ZnAuNiTi (space group F-43m) / r²SCAN / shortest Ni–Zn bond length: 2.65 Å / shortest Ti–Au bond length: 2.65 Å
TiNb4C4 (space group I4/m) / r²SCAN / shortest Nb–C bond length: 2.08 Å / shortest Ti–C bond length: 2.18 Å